Computed values

Sr2TiFeO6 (space group Fm-3m), -1.5% uniaxial strain along [110]; r²SCAN (remark: doubtful: the run may have ended in a false, metastable or unconverged electronic or spin state); net spin moment 0.3 μB per atom
Ca3FeN3 (space group P63/m); SCAN; net spin moment 0.0 μB per atom
Mo2PtCo (space group P3m1); r²SCAN; net spin moment 0.4 μB per atom
silver chromium fluoride Ag5CrF8 (space group #166); r²SCAN; net spin moment 0.2 μB per atom
cadmium manganese telluride CdMn3Te4 (space group #160), biaxially strained by +2.4% in the (0001) plane, cell otherwise fixed; GGA-PBE; net spin moment 1.9 μB per atom
chromium iron oxide CrFeO3 (space group #155), +0.75% isotropic strain within the (11-20) plane; PW91; net spin moment 0.0 μB per atom
KLi3Fe4F12 (space group Pm); r²SCAN; net spin moment 0.0 μB per atom
double perovskite Ba2LiOsO6, -0.75% isotropic strain within the (111) plane; GGA-PBE; net spin moment 0.1 μB per atom